Computed values

Calculations on GaAl2B5N8 (#156) with HSE06+D3(BJ) yield a formation energy per atom of -0.36 eV/atom.
Calculations on AtIBr2 (#36) with r2SCAN+D3(BJ) yield a calculated band gap of 1.21 eV.